First-principles data

Crystal	Space group	System	Theory	Remark	E_surf [J m⁻²]
CaBiO₂Cl	P2₁/m	(010) face, 10.2 Å slab	SCAN+rVV10	doubtful: it includes the strain energy of another functional's geometry	0.7
intermetallic NiCu₅	P-3m1	(10-10) face, 8.7 Å slab	LDA	doubtful: it includes the strain energy of another functional's geometry	2.6
intermetallic Ca₂LaIr	Pnma	(010) face, 14.4 Å slab	PET-MAD-S 1.6 (machine-learned potential)	-	0.6
Sr2Pd2Ga	C2/c	(010) surface, 11.9 Å film	HSE06	doubtful: it includes the strain energy of another functional's geometry	0.8
La3Ag2Zn	P4/mmm	(110) surface, 7.9 Å film	HSE06	doubtful: it includes the strain energy of another functional's geometry	0.8
Rb2CuAuCl6	I4/mmm	(100) surface, 10.5 Å film	r2SCAN+D3(BJ)	-	0.3
intermetallic Ta₂Nb₃Ru	Cmmm	(010) face, 6.8 Å slab	r²SCAN	-	2.6
intermetallic MgNi₂Al	Fm-3m	(110) face, 4.1 Å slab	HISS	doubtful: it includes the strain energy of another functional's geometry	1.4
LaFeCN	P4/nmm	(100) face, 7.2 Å slab	MS1	doubtful: it includes the strain energy of another functional's geometry	1.7
intermetallic AgInSn₃	C2/m	(110) face, 12.7 Å slab	r2SCAN+SOC	doubtful: it includes the strain energy of another functional's geometry	0.4
YCuOSe	P4/nmm	(100) face, 5.8 Å slab	r²SCAN	-	1.0
YMn₂PN	Cmcm	(100) face, 3.6 Å slab	LDA	doubtful: it includes the strain energy of another functional's geometry	2.4
hafnium nickel carbide (Hf₂NiC)	Cmcm	(110) face, 16.4 Å slab	HISS	doubtful: it includes the strain energy of another functional's geometry	2.9
SrNi2Si2N	I4/mmm	(100) surface, 9.5 Å film	r²SCAN	-	1.6
LaTaN₂O	Pmc2₁	(010) face, 11.3 Å slab	r²SCAN	-	1.7
LaSnSbO₆	P312	(11-20) face, 5.3 Å slab	GGA-PBEsol	-	1.2
Ba₂Ca₂SbBiS	I4mm	(100) face, 5.2 Å slab	GGA-PBEsol	-	0.5
SrLaPt2P2	P-3m1	(11-20) surface, 6.2 Å film	r²SCAN	-	1.2
Sc₂PBi	P6₃/mmc	(11-20) face, 9.4 Å slab	r2SCAN+SOC	doubtful: it includes the strain energy of another functional's geometry	1.2
intermetallic RhPd₄Ni₄	I4/mmm	(110) face, 16.8 Å slab	GGA-PBEsol	-	1.9
Ti3Ru2Pt	P4/mmm	(110) surface, 4.4 Å film	HSE06	doubtful: it includes the strain energy of another functional's geometry	2.1
intermetallic CoPt₃Ni₂	C2/m	(100) face, 6.5 Å slab	r²SCAN	-	1.7
ytterbium nickel phosphide (YbNi₂P₂)	I4/mmm	(100) face, 5.8 Å slab	r2SCAN+rVV10	-	1.8
Bi₃AsSe₂	C2/c	(010) face, 13.8 Å slab	HSE06	doubtful: it includes the strain energy of another functional's geometry	0.1